## pyrite-type PbO2, Co on the Pb site (CoPb), 1 in 8
r2SCAN results
remark: doubtful: the run may have ended in a false, metastable or unconverged electronic or spin state
substitution energy: 1.5 eV

## AgHf2S4 (space group Fd-3m, #227), Au on the Ag site (AuAg), 25% Au
LDA results
DOS near EF (about ±0.4 eV): 0.375 states/eV per atom

## RbGaP (space group C2/m), neutral P interstitial, 36-atom cell, from the pure elements
HSE06 results
remark: doubtful: it includes the strain energy of another functional's geometry
E_f: 1.6 eV

## WRh3 (space group P63/mmc), Mg substituting for W, 1 in 6
HSE06 results
substitution energy: -0.4 eV

## Ti3Ge (space group Cmcm), (110) surface, 10.0 Å film
LDA (VWN) results
remark: doubtful: it includes the strain energy of another functional's geometry
surface energy σ: 2.3 J m⁻²

## Li2O (space group Fm-3m), (110) surface, 11.3 Å film
SCAN results
E_vac − E_CBM: 1.2 eV

## (111) AlY3 surface (space group Pm-3m, #221), 5.4 Å film
SCAN+rVV10 results
theoretical Eg: 0.0 eV

## Ti2Sr2AsSbOF2 (space group I4mm, #107)
r2SCAN results
unit-cell edge length a: 4.072 Å
c lattice constant: 20.23 Å
ρ_calc: 5.163 g cm⁻³
average nearest-neighbour interatomic distance: 2.393 Å
min. internuclear distance: 2.038 Å

## CmAs, (001) film, about 12 Å thick, with Y for the outermost Cm
r2SCAN results
DOS near EF (about ±0.2 eV): 0.060 states/eV per atom
DOS spin polarization near EF: 68.94 %
maximum spin magnetic moment on a single atom: 6.561 μB

## (010) Al2Ga3N2P3 surface (space group Cm, #8), 3.6 Å film
PBEsol results
VBM depth below vacuum: 5.9 eV

## Rb2TeBr4I2 (space group I4/m)
PBEsol results
heat of formation: -1.1 eV atom⁻¹

## Ti2ZrN (space group Cmmm, #65)
LDA results
DOS near EF (about ±0.4 eV): 0.621 states/eV per atom

## beta-GaN, Mn on the Ga site (MnGa), 1 in 16
PBEsol results
substitution energy: 2.0 eV

## rhombohedral Al3NdB4O12
PBEsol+U results
maximum spin magnetic moment on a single atom: 2.875 μB

## KRbBrI (space group P4/mmm, #123), neutral I vacancy (VI), 32-atom cell, from the pure elements
MACE-MPA-0+D3(BJ) (machine-learned potential) results
E_f: 3.4 eV

## VB3 (space group R-3m)
r²SCAN+D3(BJ) results
theoretical Eg: 0.0 eV